Simulation summary

1. Gd2S3-type yttrium oxide, self-trapped electron polaron: DFT-r2SCAN (remark: no self-trapped carrier was found) trapping energy 0.00 eV
2. LaMoO4 (space group Cmcm), (100) surface, ending in LaMoO4 over LaMoO4, from the bulk band edges: r²SCAN+U conduction band minimum below the vacuum level 3.36 eV
3. AsLa4S3(101) (space group #139), terminated by LaS over LaS and LaAs and, on the other side, terminated by LaS over LaAs: r²SCAN+rVV10 γ_avg 1.11 J m⁻², mean tensile surface stress τ (in-plane average) 0.8 N/m
4. Al2Bi4Sr3(10-1) (space group #15), terminated by AlBi over Sr, from the bulk band edges: r²SCAN+rVV10 ionization potential 3.65 eV